Simulation summary

| Formula | Theory | Remark | E_act vs. separately adsorbed reactants [eV] |
|---|---|---|---|
| the reaction Ru(C2H5)Cp(CO)2* + O* → Ru(C2H4)Cp(CO)2* + OH* on Ru(0001) | optB88-vdW//rev-vdW-DF2 | the same calculation in rev-vdW-DF2 missed its lab check | 1.74 |